cubic Al (Fm-3m, No. 225), Ni randomly substituted for Al, N_defects/N_sites = 2.9/100
functional: GGA-PBEsol
density: 2.91 g/cm³
volume change from the perfect crystal with as many sites (uncertain by 0.5 points or more): -1.9 %